The (01-12) surface of Rb2HgP (space group R-3m) was studied in r2SCAN+rVV10 (remark: perhaps lowered by a distortion), where its surface energy equals 0.39 J/m².

FeCrO3 (space group R-3, No. 148) was studied in r2SCAN+U, where its energy of formation equals -1.95 eV per atom.

BaCa2MnPHF4 (space group R-3m, No. 166) was studied in DFT (r2SCAN), where its largest atomic moment equals 3.89 μB, its magnetisation equals 0.00 T and its lead of parallel spins over the best other order equals -388 meV per magnetic atom.

Within DFT (r2SCAN), PtHfTeSe6 (space group P1, No. 1) is found to have a density of 6.26 g/cm³, an energy above competing phases of 18 meV/atom and a cohesive energy of 3.93 eV/atom.